Simulation summary

H transfer to the surface, BHOC(CH3)(CHC(CH3)(O))* → BOC(CH3)(CHC(CH3)(O))* + H*, on Rh(211) by RPBE//rev-vdW-DF2 (remark: a bond is so stretched that an adsorbate may be little more than its pieces) → activation energy from the adsorbed reactant 0.00 eV